First-principles data

PBEsol (partly with r²SCAN force constants) + T-matrix and Boltzmann transport predicts that vanadium replacing C in 4H-SiC [#186] (4H polytype, quasi-cubic (k) C site, charge +3, V relaxed off the site, like an interstitial beside a vacancy, no free-carrier scattering, averaged over directions) (remark: the same calculation in r2SCAN missed its lab check on dopants that give free carriers; the defect's scattering is probably a little low; from a small supercell, whose images affect the defect strongly) has a lattice thermal conductivity κ_L (300 K, 1e17 defects/cm³) of 421 W/(m K), a lattice thermal conductivity at 300 K for a defect concentration of 1 × 10¹⁸ cm⁻³ of 394 W/(m K), a k_L (300 K, defect conc. 1e19 cm⁻³) of 282 W/(m K) and a k_ph (300 K, defect conc. 1e20 cm⁻³) of 130 W/(m K).